DFT results

* NaInGe in F-43m, neutral indium vacancy, supercell size: 24 atoms, reference: pure elements: hybrid DFT (HSE06) (remark: doubtful: it includes the strain energy of another functional's geometry) energy of formation 2.6 eV
* In2GaP3 in R3, neutral gallium vacancy (site 1 of 2), supercell size: 24 atoms, reference: pure elements: SevenNet-0 (machine-learned potential) energy of formation 3.0 eV